Calculated properties

Calculations on Zr$_{5}$Pb$_{3}$C (space group P6$_{3}$/mcm, hexagonal) with DFT (PBE) yield a formation enthalpy of -0.44 eV/atom.